r2SCAN+rVV10 run on bare RuAl(110), Ru atom (in O3Ru; bonded to 3 O, and to 2 Ru of the surface) of reacted RuO4 (split into O2Ru (on Al and Ru) and 2 × O (on Al and Ru)), coverage 1.00 per nm² (remark: other products may be lower) finished: min. Ru-O bond distance = 1.67 Å, largest bond length d(Ru–O) = 2.28 Å, shortest bond length Ru-Ru (to the surface) = 2.41 Å, longest bond length Ru-Ru (to the surface) = 2.57 Å, height z (z = 0 at the top heavy atom of the adsorbate-free surface) = 2.0 Å
r2SCAN+rVV10 run on adsorbate-free Cu(111), Ru atom (bonded to 4 O, and to Cu of the surface) of intact adsorbed RuO4, 1.14 nm⁻² coverage finished: min. Ru-O bond distance = 1.66 Å, largest bond length d(Ru–O) = 1.91 Å, ruthenium–copper bond distance to the surface = 2.66 Å, height z (z = 0 at the top heavy atom of the adsorbate-free surface) = 2.5 Å